DFT results

Rb2PuO4 (I4/mmm); r2SCAN; ΔEf: -2.5 eV/atom
Tl₄MoO₅ (R3); r2SCAN; ΔEf: -1.3 eV/atom
GdTl (P4/mmm); r2SCAN; ΔEf: -0.5 eV/atom
SmIrGe (Pnma); PBE; ΔEf: -0.9 eV/atom
BiSiS₃ (R-3); r2SCAN+rVV10; ΔEf: -0.6 eV/atom
CsCu3O2 (C2/c); r2SCAN; ΔEf: -0.8 eV/atom
HfTaTe₄ (C2/m); r2SCAN+rVV10; ΔEf: -0.7 eV/atom
NbMoTe3I (P3m1); r2SCAN+rVV10; ΔEf: -0.4 eV/atom
MnCrF7 (Imma); r2SCAN+U; ΔEf: -2.7 eV/atom
Mn₂FeO₄ (C2/c); r2SCAN; ΔEf: -1.9 eV/atom
K3HoS3 (C2/m); r2SCAN; ΔEf: -1.7 eV/atom
CsBaPdS₇ (Cm); r2SCAN+rVV10; ΔEf: -0.8 eV/atom